Computed values

MACE-MPA-0 (machine-learned potential) gives BaYAgSSe<sub>2</sub> (space group Cmcm) a volume per atom of 26.4 Å³ per atom.
rMS-RPBEl gives a freestanding sheet of NiRe<sub>2</sub>O<sub>8</sub> (space group P-3m1) (1-layer-thick film) a largest single-site spin moment (m<sub>max</sub>) of 1.682 Bohr magnetons.
PBEsol predicts that a neutral missing In atom in Hf<sub>3</sub>Rh<sub>4</sub>In (space group R-3m) (periodic cell with 32 atoms) has a density of states N(E) averaged over approximately E<sub>F</sub> ± 0.4 eV of 0.699 states/eV per atom.
PBEsol predicts that LaCoPO(1 0 0) (space group P4/nmm) (t<sub>film</sub> = 5.8 Å) has a mean nearest-neighbour distance of 2.182 angstrom, a height difference between the highest and lowest nuclei in the film of 4.070 angstrom and a shortest interatomic contact of 2.079 angstrom.
r2SCAN gives L12 Fe<sub>3</sub>Ge a total magnetic moment per atom of 1.95 μB/atom. In experiments on it, the saturation moment per atom is 1.65 μB (cubic).
PBEsol+DMFT predicts that ZrFe4Al8 (space group I4/mmm) has a maximum long-time d-shell magnetic moment in the paramagnetic phase of 0.903 Bohr magnetons and a largest instantaneous d-electron local moment of 1.863 Bohr magnetons.
PBEsol gives C on the Se site in cadmoselite (CdSe) (1 out of 18) (remark: doubtful: the moment doesn't fit the electron count, so bands are partly filled on this k-mesh) a net magnetic moment of the simulation cell (spin only) of 1.25 Bohr magnetons and a largest single-site spin moment (m<sub>max</sub>) of 0.456 Bohr magnetons.
SevenNet-l3i5 (machine-learned potential) predicts that Cs<sub>2</sub>PdAuO<sub>4</sub> (space group Amm2) has a Voigt–Reuss–Hill shear modulus of 11.50 GPa, a Hill-averaged Young's modulus of 30.39 GPa, a ν<sub>VRH</sub> of 0.322, a longitudinal sound speed in the polycrystalline material of 2.879 km/s, a transverse acoustic velocity v<sub>T</sub> in polycrystalline form of 1.476 km/s and an elastic-constant Debye temperature T<sub>D</sub> of 168.6 K.
SevenNet-l3i5 (machine-learned potential) gives MgNi<sub>4</sub>As<sub>2</sub>(0 0 1) (space group P4<sub>2</sub>/mnm) (t<sub>film</sub> = 9.1 Å) a specific surface energy of 1.20 J/m^2.
HSE06 predicts that Ta<sub>2</sub>W<sub>4</sub>Mo (space group Cm) has a theoretical E<sub>g</sub> of 0.00 eV.
PBEsol predicts that TaVCr<sub>2</sub>W<sub>2</sub>Mo<sub>2</sub> (space group P-4m2) has a density of states N(E) averaged over approximately E<sub>F</sub> ± 0.4 eV of 0.541 states/eV per atom and a ΔH<sub>mix</sub> relative to TaVW<sub>4</sub>Mo<sub>2</sub> (P-4m2) and TaVCr<sub>4</sub>Mo<sub>2</sub> (P-4m2) of 37.08 meV per atom.
r2SCAN+D4 predicts that a neutral Cd vacancy (site 1 of 6) in Cd6HgTe7 (space group P1) (28-atom cell, from the pure elements) has a defect formation enthalpy ΔH<sub>f</sub> of 2.76 eV.